[r²SCAN+rVV10//rev-vdW-DF2] dissociation of adsorbed CCHCHC to adsorbed CHCHC and C on the Ru(0001) surface with atomic oxygen preadsorbed at a coverage of 9.8 nm⁻², 1.02 nm² cell (remark: the same calculation in rev-vdW-DF2 missed its lab check on clean surfaces' barriers; the barrier may be too high, as the path starts above the reactants' lowest state): Ea from the adsorbed reactant = 2.15 eV, Ea,rev (from separately adsorbed products) = 0.98 eV, change in transition-state energy from the clean surface, with both energies relative to the gas = 2.49 eV
[PBEsol on HSE06 geometries] α-Al2O3, Ta substitutional on Al (TaAl), charge -1, spin 3/2, about C3 symmetry, nucleus: Al with 6 O at 1.87 to 1.99 Å, 2.69 Å from the atom with the most spin: e²qQ/h of ²⁷Al = 1.51 MHz, atomic spin population (Voronoi partitioning) = 0.024 electrons
[GGA-PBEsol] Mo(110) with no preadsorbed species, band of the twist of CH2 bonded to C and three Mo (mixed with the antisymmetric deformation of CH3 bonded to C; rock of CH3 bonded to C; one mode per cell) at the reacting site before the step Et* → CH2=CH2* + H* (earlier: Et is adsorbed alone), 1.1 nm² cell (remark: such values missed their lab check in r2SCAN+rVV10): harmonic wavenumber = 1114 1/cm
[HSE] beta-Si3N4 in P63/m, Ge on Si's site next to Hf on Si's site, in its lowest form at each charge (remark: the pair may not be bound; its two charges lie on unlike sites or axes; not checked against measurements): (0/-2) charge transition level above the VBM at -1.5% hydrostatic volume change = 4.379 eV, (0/-2) charge transition level above the VBM at +1.5% hydrostatic volume change = 4.372 eV, defect level E(0/-2) − Ev, (001) biaxial strain of -2% = 4.642 eV, defect level E(0/-2) − Ev, (001) biaxial strain of +2% = 4.100 eV, Fermi level above EV at which the stable charge state changes between 0 and -2, for the lowest-energy defect orientation at -1% strain under uniaxial stress along [100] = 4.389 eV, Fermi level above EV at which the stable charge state changes between 0 and -2, for the lowest-energy defect orientation at +1% strain under uniaxial stress along [100] = 4.322 eV